DFT results

According to r2SCAN, GaZn₂Rh₄Hf (101) (P4/mmm, no. 123) (a half-occupied layer of Zn termination above Rh) has a mean surface energy of 2.31 J/m² and a mean tensile surface stress averaged over directions of 1.7 N/m.

At the r2SCAN level, Ga₄Pr₉ (110) (I4/m, no. 87) (a half-occupied layer of Ga termination above Pr and Pr and, on the other side, a half-occupied layer of Ga termination above Pr) shows a mean surface energy of 1.01 J/m² and a mean tensile surface stress averaged over directions of 0.9 N/m.

According to r2SCAN+U, mullite-type Mn₂LaO₅ (100) (LaO₂ termination above MnO₂) has a mean surface energy of 1.10 J/m², a filled surface states above valence top of 0.24 eV and a mean tensile surface stress averaged over directions of -0.5 N/m.

According to r2SCAN, half-Heusler ZnNiSb (100) (ZnSb termination above Ni and, on the other side, Ni termination above ZnSb) has a mean surface energy of 1.31 J/m² and a mean tensile surface stress averaged over directions of 0.5 N/m.

According to r2SCAN, AgMg₁₁Sr (010) (C2/m, no. 12) (a half-occupied layer of Mg termination above 2 Mg and 2 Mg and, on the other side, a half-occupied layer of Mg termination above SrMgAg) has a mean surface energy of 0.83 J/m² and a mean tensile surface stress averaged over directions of 0.5 N/m.

At the r2SCAN level, AlTa₃C (001) (Cmcm, no. 63) (TaAl termination above Ta and, on the other side, Ta termination above C) shows a mean surface energy of 2.56 J/m² and a mean tensile surface stress averaged over directions of 4.1 N/m.

At the r2SCAN+rVV10 level, GaInCuAgTe₄ (001) (I4̄, no. 82) (a half-occupied layer of CuIn termination above 2 Te) shows a mean surface energy of 0.62 J/m² and a mean tensile surface stress averaged over directions of 0.9 N/m.

At the r2SCAN level, Heusler GaHfNi₂ (100) (2 Ni termination above HfGa and, on the other side, HfGa termination above 2 Ni) shows a mean surface energy of 2.28 J/m² and a mean tensile surface stress averaged over directions of 3.4 N/m.

According to r2SCAN+rVV10, Ga₄CdSb₄Se (011̄20) (R3m, no. 160) (CdGa₄Sb₄ termination above Se and, on the other side, Se termination above CdGa₄Sb₄) has a mean surface energy of 0.65 J/m² and a mean tensile surface stress averaged over directions of 0.4 N/m.

According to r2SCAN, the (110) surface of LaCu7O12 (Im-3) (ending in 2 O over O and, on the other side, ending in 2 O over Cu4O2) has a mean surface energy of 1.20 J/m² and a mean tensile surface stress averaged over directions of 2.7 N/m.

According to r2SCAN, the (001) surface of Mn3Co (I4/mmm) (ending in 2 Mn over Co and, on the other side, ending in Co over Mn) has a mean surface energy of 1.94 J/m² and a mean tensile surface stress averaged over directions of 1.4 N/m.

According to r2SCAN, Al₃Sc₄Y₂C₃ (110) (C2/c, no. 15) (Al termination above Y, C, Y, Al, Y, C, Sc, Sc and C and, on the other side, Y termination above C and Sc) has a mean surface energy of 1.54 J/m² and a mean tensile surface stress averaged over directions of 0.6 N/m.

According to r2SCAN, the (100) surface of Zr4CN3 (Pm-3m) (ending in Zr2N2 over Zr2CN and, on the other side, ending in Zr2CN over Zr2N2) has a mean surface energy of 1.58 J/m² and a mean tensile surface stress averaged over directions of 3.3 N/m.

According to r2SCAN, ordered Hf₀.₈Ti₀.₂N (110) (I4/m, no. 87) (HfN termination above TiN and, on the other side, HfN termination above HfN, HfN and TiN) has a mean surface energy of 2.22 J/m² and a mean tensile surface stress averaged over directions of 2.4 N/m.

At the r2SCAN level, In₃ZnSr₄ (100) (P4/mmm, no. 123) (a half-occupied layer of Sr termination above ZnIn₃) shows a mean surface energy of 0.84 J/m² and a mean tensile surface stress averaged over directions of 0.4 N/m.

According to r2SCAN, CrSc₂B₆ (110) (Pbam, no. 55) (B termination above a half-occupied layer of B and ScCrB and, on the other side, Sc termination above B, a half-occupied layer of B, B and Sc) has a mean surface energy of 3.45 J/m² and a mean tensile surface stress averaged over directions of 1.7 N/m.

At the r2SCAN level, Ni₁₅Ca₅B₄ (101̄1) (P6₃/mmc, no. 194) (3 Ni termination above Ca and, on the other side, Ca termination above CaNi and B) shows a mean surface energy of 1.77 J/m² and a mean tensile surface stress averaged over directions of 1.5 N/m.

At the r2SCAN level, the (100) surface of La2Zn2SbAsO2 (P4mm) (ending in LaZnSbO over LaZnAsO and, on the other side, ending in LaZnAsO over LaZnSbO) shows a mean surface energy of 0.81 J/m², a filled surface states above valence top of 0.17 eV and a mean tensile surface stress averaged over directions of 0.2 N/m.

According to r2SCAN+U, FeMnLiF₆ (112̄0) (P321, no. 150) (a half-occupied layer of F termination above Li₂F₂ and, on the other side, a half-occupied layer of F termination above Li) has a mean surface energy of 0.62 J/m², a filled surface states above valence top of 0.42 eV and a mean tensile surface stress averaged over directions of 0.1 N/m.

According to r2SCAN, the (110) surface of Y3TaO7 (Cmcm) (ending in half a plane of O over 2 O and Y and, on the other side, ending in half a plane of O over 3 O) has a mean surface energy of 1.15 J/m² and a mean tensile surface stress averaged over directions of 1.9 N/m.

At the r2SCAN level, AgCu₄Tb (111) (F4̄3m, no. 216) (Ag termination above Cu and, on the other side, 3 Cu termination above Tb) shows a mean surface energy of 1.51 J/m² and a mean tensile surface stress averaged over directions of 0.7 N/m.

At the r2SCAN level, Al₃Fe (101) (P4₂/mnm, no. 136) (Fe termination above Al and, on the other side, Al termination above Al and Al) shows a mean surface energy of 2.04 J/m² and a mean tensile surface stress averaged over directions of 2.2 N/m.

At the r2SCAN level, Nb₃B₄ (011) (Immm, no. 71) (a half-occupied layer of Nb termination above B and, on the other side, a half-occupied layer of Nb termination above Nb and Nb) shows a mean surface energy of 3.75 J/m² and a mean tensile surface stress averaged over directions of 2.8 N/m.

According to r2SCAN, the (103) surface of CaPtCuSi2 (I-4m2) (ending in Pt over Si and, on the other side, ending in Cu over Si) has a mean surface energy of 1.12 J/m² and a mean tensile surface stress averaged over directions of -0.4 N/m.

At the r2SCAN level, hexagonal AlPdY (112̄1) (2 Pd termination above 2 Y and, on the other side, Al termination above Pd) shows a mean surface energy of 1.30 J/m² and a mean tensile surface stress averaged over directions of 1.0 N/m.

According to r2SCAN, Zn₄CuRhLa₂ (100) (Amm2, no. 38) (a half-occupied layer of Zn termination above LaCu and, on the other side, a half-occupied layer of Zn termination above Zn and LaRh) has a mean surface energy of 1.19 J/m² and a mean tensile surface stress averaged over directions of 0.4 N/m.

At the r2SCAN level, MnCu₃S₄ (112) (I4̄2m, no. 121) (0.5 S (out of 4 S) termination above Cu₃Mn and, on the other side, 3.5 S (out of 4 S) termination above Cu₃Mn) shows a mean surface energy of 0.57 J/m² and a mean tensile surface stress averaged over directions of -0.4 N/m.

According to r2SCAN, CuLaSi (0001) (P6₃/mmc, no. 194) (La termination above CuSi and, on the other side, CuSi termination above La) has a mean surface energy of 1.64 J/m² and a mean tensile surface stress averaged over directions of 2.1 N/m.

According to r2SCAN+U, MoSc₃O₆ (112̄0) (R3̄, no. 148) (O termination above 2 Sc and, on the other side, O termination above Sc) has a mean surface energy of 1.58 J/m², a filled surface states above valence top of 1.47 eV, an empty surface states below conduction bottom of 0.72 eV and a mean tensile surface stress averaged over directions of 0.8 N/m.

At the r2SCAN level, Ag₂Ba₆N (010) (P2₁/c, no. 14) (Ba termination above Ba) shows a mean surface energy of 0.46 J/m² and a mean tensile surface stress averaged over directions of 0.3 N/m.

At the r2SCAN level, InZn₅Sc₂ (001) (Amm2, no. 38) (2 Zn termination above Sc) shows a mean surface energy of 1.10 J/m² and a mean tensile surface stress averaged over directions of 1.3 N/m.

According to r2SCAN+U, alpha-MoNiO₄ (001) (O (out of 3 O) termination above Mo and, on the other side, 2 O termination above Ni, 2 O (out of 3 O) and 2 Mo) has a mean surface energy of 0.73 J/m², a filled surface states above valence top of 0.25 eV, an empty surface states below conduction bottom of 0.30 eV and a mean tensile surface stress averaged over directions of -1.1 N/m.